Computed values

ordered CrBr3.5Cl0.5 in Cm, at the lattice parameters of Mo2Br7Cl by PBE0-1/3 -> total magnetic moment per atom 0.4 μB/atom
BNi4 in R-3m by r2SCAN -> D_calc 8.124 g/cm3, average nearest-neighbor distance 2.044 Å, unit-cell parameter a 4.989 Å, c 13.97 Å, average distance from the Ni site to its first coordination shell 2.303 Å
In2ScTe4 in R-3m by optB88-vdW -> calculated band gap 0.0 eV
PtS2Se2V in Pm by rev-vdW-DF2 -> DOS within ~0.4 eV of EF 0.460 states/eV per atom, spin polarisation in the vicinity of the Fermi level 22.74 %, maximum local spin moment 1.126 μ_B